First-principles data

[HSE06 + SOC] orthorhombic Ba4MgN6Si2 (#70), conduction electrons: Seebeck coefficient S at T = 900 K and doping concentration 1e+18 cm⁻³ = -673 μV K⁻¹, Seebeck coefficient S at T = 900 K and doping concentration 1e+19 cm⁻³ = -474 μV K⁻¹, Seebeck coefficient S at T = 900 K and doping concentration 1e+20 cm⁻³ = -279 μV K⁻¹, Seebeck coefficient S at T = 900 K and doping concentration 1e+21 cm⁻³ = -104 μV K⁻¹
[r2SCAN] monoclinic Cu3PSSe3 (#8): √⟨u²⟩ per Cartesian component for Cu at 298 K = 0.128 angstrom, √⟨u²⟩ per Cartesian component for P at 298 K = 0.086 angstrom, √⟨u²⟩ per Cartesian component for Se at 298 K = 0.097 angstrom, √⟨u²⟩ per Cartesian component for S at 298 K = 0.097 angstrom
[HSE06 + SOC] orthorhombic silver thioarsenate (Ag3AsS4) (#31), conduction electrons: Seebeck coefficient S at T = 900 K and doping concentration 1e+18 cm⁻³ = -450 μV K⁻¹, Seebeck coefficient S at T = 900 K and doping concentration 1e+19 cm⁻³ = -258 μV K⁻¹, Seebeck coefficient S at T = 900 K and doping concentration 1e+20 cm⁻³ = -109 μV K⁻¹
[r2SCAN] HfTi2Pd4Sb4 (I-42m), at 600 K: median mean free path of heat-carrying phonons = 55 nm, median group velocity vg of the heat carriers = 2.2 km s⁻¹, median τph (heat carriers) = 18 ps